First-principles data

* interstitial O near the interface of HfO2 on GaN(0001), 3.5 Å into the amorphous HfO2 from interface 1, the Ga face, (0001), of GaN against HfO2, bonded to 3 Hf + 1 O at charge 0, bonded to 4 Hf at charge -2: DFT-HSE06 (remark: one site in one model) total spin magnetisation in charge state -2 0.00 Bohr magnetons, nearest-neighbour distance of the O atom (O–Hf), q = -2 2.002 angstrom, IAO partial charge on O (charge state -2) -0.75 e
* restructured a-Si₃N₄ with NH₂ and NH, one impact of a neutral 25 eV H atom, at normal incidence, lateral offsets 1.12 Å from N (4.2 Å down from the top) and 0.41 Å from Si (5.2 Å down from the top), surface at 0 K, at F_max on the projectile: RPBE on r2SCAN geometries (remark: not checked against measurements; one trajectory, not a mean; a learned potential made the glass) potential energy relative to the slab at rest and the projectile at infinity 18.35 eV
* amorphous ternary oxide containing gallium and zinc in a mole ratio of 5 to 1, Ga atom (bonded to 4 O; to 5 O without the defect; 2.97 Å from the defect) at interstitial H (charge -1; as a hydroxyl; nearest metals Ga at 2.4 Å, Zn at 2.5 Å, Zn at 2.5 Å, Ga at 2.6 Å and Ga at 2.7 Å): HSE06 on r2SCAN geometries (remark: such values missed their lab check; a learned potential made the glass; metals trap two of the electrons; includes a lasting rearrangement of the glass) ⁷¹Ga quadrupolar coupling constant C_Q 29.9 MHz
* amorphous HfO2 with 6.7 OH per nm², surface O atom (bonded to H and Hf, and to Al of the adsorbate; level with the adsorbate-free surface's top heavy atom; one of 2 alike) beside intact adsorbed AlMeCl2, coverage 0.84 per nm²: r2SCAN ΔSCF on r2SCAN+rVV10 geometries (remark: its lab check passed, but had no case like this; one small patch, and a learned potential made the glass; partly dissociated, with a bond stretched by over 18%) BE(O 1s) relative to E_vac of the surface prior to adsorption (single-line experimental calibration) 537.03 eV, ΔE_B(O 1s) relative to the substrate line 2.68 eV, initial-state contribution to the substrate-referenced oxygen 1s binding-energy shift 1.21 eV, screening component of the substrate-referenced oxygen 1s binding-energy shift 1.47 eV
* m-ZrO₂ (001) slab in vacuum (P21/c, 6 cation layers), 2×1 in-plane supercell, bare slab, 2 Dy replacing Zr plus 1 O vacancy in a 54 Å² cell, dopants in the topmost cation layer: r2SCAN on r2SCAN+rVV10 geometries (remark: not checked against measurements) energy of solution per Dy ion, bixbyite Dy₂O₃ taken up, monoclinic ZrO₂ given off -0.003 eV per Dy, dopant-induced shift in the vacuum-level step ΔE_vac (dopant side minus far side) -1.12 eV
* Si(111) with one H bonded to every outermost Si atom, etch step (*Si)SiI3 + I(g) → *Si• + SiI4(g) (I• breaking the last Si-Si back bond; once the site has reacted with 2 HI), 1.15 nm² supercell: rev-vdW-DF2//r2SCAN+rVV10 (remark: not checked against measurements; its electronic state is in doubt; other bonds change too; the path was followed in a higher electronic state; without the halogen atom's spin-orbit coupling) reaction energy before product desorption, relative to the separated reactants -1.90 eV
* Zn at the Σ7 (321)[-111] symmetric tilt grain boundary in fcc Rh, 1.23 solute atoms per nm²: DFT-r2SCAN (remark: this method missed its lab check) strongest-binding-site segregation energy, relative to the most stable site in bulk Rh (negative if bound) -0.14 eV
* unmodified AlN (10-10) surface, ordered monolayer of the thiol C6HF5S (R-SH → RS* + H*, R = pentafluorophenyl, H* on a surface anion), molecules packed at 2.59 per nm², 2 to a cell: rev-vdW-DF2 (remark: this kind of calculation missed its lab check; such changes were mostly too negative) coating-induced work function change Δφ from the vacuum level shift under flat-band conditions 0.45 eV
* an O vacancy with added N near the interface of amorphous Al2O3 on bixbyite In2O3(001), 2.4 Å into the bixbyite In2O3 from interface 1: DFT-r2SCAN (remark: one site in one model; the defect moves or rebonds away from this site; includes a wider rearrangement of the stack; an unsure charge correction; the same calculation in HSE06 missed its lab check) E_V-referenced ε(+4/0) of bixbyite In₂O₃ 0.94 eV
* anatase TiO₂:In,V (1 In and 1 V at Ti sites, 16-formula-unit cell), lowest-energy arrangement identified, zero stress, space group P1, ideal anatase setting with a ≤ b, monodomain, clamped (constant-strain) response at 0 K: DFT-PBEsol (remark: the same calculation in r2SCAN+rVV10 missed its lab check; the cell is polar, so this may be a frozen ferroelectric's response) relative permittivity ε_r in the a direction from the D–E chord between ±1 MV/cm 74.2, ΔP_a at E = 1 MV/cm (stiffer polarity) 5.99 μC/cm², energy-storage density W at E = 1 MV/cm (E ∥ a, stiffer sense) 2.56 J/cm³, a-axis polarisation induced by a field of 1 MV/cm in the more polarisable sense 6.96 μC/cm², stored energy density at 1 MV/cm along a (softer field polarity) 2.83 J/cm³
* the gas-phase reaction MoO2(acac)2 + Si(NH2)3 → MoO(acac)2 + Si(O)(NH2)3, second reactant: a molecular model of a K centre, which is a threefold Si with an unpaired electron; surface modeled: silicon nitride; acac: acetylacetonate: ωB97M-V//ωB97X-D3(BJ) (remark: not checked against measurements; the pair has a much lower bound form, so the molecule may stay on the site instead) enthalpy change from reactants to products at 298 K -21.8 kJ/mol, reaction free energy ΔG at 100 °C and 1 bar -23.2 kJ/mol, reaction free energy ΔG at 200 °C and 1 bar -23.8 kJ/mol, reaction free energy ΔG at 300 °C and 1 bar -24.3 kJ/mol, reaction free energy ΔG at 400 °C and 1 bar -24.9 kJ/mol
* alpha-cristobalite SiO₂ (101) surface, single silanol coverage 4.9 /nm², reaction O-WF5* + BH3 → O-WHF4* + BH2F (ligand swap with a co-reactant; following O-H* + WF6 → O-WF5* + HF; the grafted W is bonded to one O of the surface), 1.63 nm² supercell: ωB97M-V//r2SCAN+rVV10 (remark: not checked against measurements) binding energy before reaction (negative if bound) -0.83 eV, reaction energy with both reactants and products at infinite separation 0.06 eV, energy change from the separated reactants to the separated products, at the energetically preferred site found -0.05 eV, reaction energy ΔE, separated reactants → adsorbed products (before desorption) -0.51 eV, desorption energy of the gaseous product 0.57 eV
* gaseous SbO(OH), name: hydroxooxoantimony: binary-encounter-Bethe (BEB) theory on G0W0 levels//ωB97X-D3(BJ) (remark: not checked against measurements) ⟨σ_ion v⟩ for Maxwellian electrons at kT_e = 2 eV 1.8e-16 m³/s, ⟨σ_ion v⟩ for Maxwellian electrons at kT_e = 3 eV 1.6e-15 m³/s, ⟨σ_ion v⟩ for Maxwellian electrons at kT_e = 5 eV 1.1e-14 m³/s, ⟨σ_ion v⟩ for Maxwellian electrons at kT_e = 10 eV 5.5e-14 m³/s
* Ge dangling bond backed by two Si and one Ge near the interface of SiO₂ on relaxed Si₀.₇₅Ge₀.₂₅(001), 0.9 Å into the Si0.75Ge0.25 from interface 1, total charge 0, reaction: Ge• + HCl → Ge-Cl + H: DFT-r2SCAN (remark: one path at one site in one model; the released atom ends up bonded, not free; an end point may not be fully relaxed; the climb out of an intermediate well exceeds this barrier; more than one step, with one saddle converged; the path dips below its start; not checked against measurements) barrier for the forward reaction 0.21 eV
* extra O atom at an interstitial site near the amorphous Al₂O₃/amorphous InGa₃Zn₂O₈ interface, 1.9 Å into the amorphous InGa3Zn2O8 from interface 1, bonded to 2 Ga + 1 Zn at charge +1, bonded to 1 Ga + 1 In + 1 Zn at charge -2: HISS (remark: one site in one model; includes a wider rearrangement of the stack; the defect moves or rebonds away from this site; not converged with the cell's size; the same calculation in HSE06 missed its lab check) (0/-2) charge transition level above the VBM of amorphous InGa₃Zn₂O₈ 2.25 eV
* cubic cobalt silicide (CoSi₂) (space group Fm-3m, #225), randomly distributed substitutional Sn on Si sites, defect-to-lattice-site ratio 5.8:100, corresponding to 9% of the silicon positions: LDA on PBEsol geometries density of states at the Fermi level 0.34 states/(eV atom)
* alpha-Al₂O₃, C–Y defect pair (CAl–YAl), charge +1, atom: Y with 6 O at 1.99 to 2.38 Å and 1 C at 3.12 Å, part of the defect: DFT-r2SCAN ground-state q_Bader(Y) 2.18 e
* AbC BaC-stacked SnSSe on ZrS₂, with SnSSe ordered Se-Sn-S from the bottom, atomic planes listed from the bottom, A/B/C for anions, layers strained to share one in-plane unit cell: DFT (LDA) (remark: not checked against measurements) E − E(AbC AcB) 24.69 meV per unit cell, interlayer distance between facing atomic planes 2.954 angstrom, electrostatic potential difference (vacuum above minus vacuum below) -256.2 mV, interlayer shear mode of rigid layers 11.7 1/cm, ω_LBM (rigid layers) 35.2 1/cm
* reaction 13 ZrSi2(s) + Zr(CH3)2Cp2(g) → 14 ZrSi(s) + 12 SiC(s) + 8 H2(g): optB88-vdW//rev-vdW-DF2 (remark: this method missed its lab check, putting depositions too far uphill) electronic contribution to the reaction energy -6.67 eV, reaction free energy ΔG(T = 200 °C, p_i = 1 bar for each gas) -11.03 eV, reaction free energy ΔG(T = 300 °C, p_i = 1 bar for each gas) -11.61 eV, reaction free energy ΔG(T = 400 °C, p_i = 1 bar for each gas) -12.19 eV
* amorphous ternary oxide containing gallium and zinc in a mole ratio of 2 to 1, H atom (neighbours Ga at 1.69 Å (which has 3 O), Ga at 1.74 Å (3 O); nearest O at 2.60 and 2.63 Å) at an O vacancy holding one H (charge 0; as H on metal; the missing O was bonded to 2 Ga and 1 Zn; nearest metals Ga at 1.8 Å, Ga at 1.8 Å, Zn at 2.2 Å, Ga at 3.0 Å and Zn at 3.1 Å): LAK on r2SCAN geometries (remark: a learned potential made the glass; this form is never the stable one in HSE06) s-channel spin population in the atom's projector augmented-wave sphere 0.000 electrons
* amorphous mixed oxide of indium, gallium and zinc in the atomic proportions 1:3:6, Zn atom (bonded to 4 O; 3.84 Å from the defect) at interstitial H (charge -1; as H on metal; nearest metals Zn at 1.7 Å, Ga at 1.7 Å, Zn at 2.5 Å, Zn at 2.9 Å and Zn at 3.1 Å): LAK on r2SCAN geometries (remark: such values missed their lab check; a learned potential made the glass; usually not the lowest form at this charge; the sign means little, as η is near 1) ⁶⁷Zn quadrupolar coupling constant C_Q 18.4 MHz
* Cu monomer on Al(111) with a quarter of the first-layer atoms replaced by Bi: transition-state theory on r2SCAN+rVV10 (remark: not checked against measurements; the adatom is metastable, as it's lower once it enters or rearranges the surface; the adatom is partly embedded, or the surface buckles under it; the added element's arrangement is assumed; the prefactor is assumed, and may be tenfold off) exchange rate per path with a surface atom at 25 °C 2e+11 s⁻¹
* amorphous In-Zn oxide (In:Zn = 1:3), Zn atom (bonded to 4 O; 2.35 Å from the defect) at interstitial H (charge +1; as a hydroxyl; nearest metals Zn at 2.4 Å, Zn at 2.4 Å, Zn at 2.6 Å, Zn at 2.6 Å and In at 2.6 Å): LAK on r2SCAN geometries (remark: such values missed their lab check; a learned potential made the glass) ⁶⁷Zn quadrupolar coupling constant C_Q -18.8 MHz
* Li at the Σ5 (310)[001] symmetric tilt grain boundary in bcc Mo, one solute atom per 0.78 nm²: DFT-r2SCAN (remark: only its sign was checked against measurements) Rice-Wang strengthening energy per solute atom (positive = strengthening, negative = embrittling), solute in its most stable site on either fracture surface -1.91 eV, change in ideal work of separation per area, solute in its most stable free-surface site on either side -0.39 J/m²